Q: What does r2SCAN+D3(BJ)-ATM give for the (112̄0) facet of BaPdAgZn in #160 (film thickness 9.0 Å) (remark: doubtful)?
A: The near-Fermi-level density of states (DOS, window half-width ≈ 0.2 eV) is 0.357 states/eV per atom.

Q: What does DFT (LDA) give for V2CoPd in P4/mmm?
A: The near-Fermi-level density of states (DOS, window half-width ≈ 0.2 eV) is 1.184 states/eV per atom and the ⟨v_F⟩ is 3.065 10⁵ m/s.

Q: What does DFT-HSE06 give for the (112̄0) facet of Ni₂CuAl₅ in #160 (film thickness 4.2 Å)?
A: The near-Fermi-level density of states (DOS, window half-width ≈ 0.2 eV) is 0.460 states/eV per atom.

Q: What does HISS give for the (001) surface of LaNi4In6 in I-42m (4.7 Å film)?
A: The near-Fermi-level density of states (DOS, window half-width ≈ 0.2 eV) is 0.344 states/eV per atom.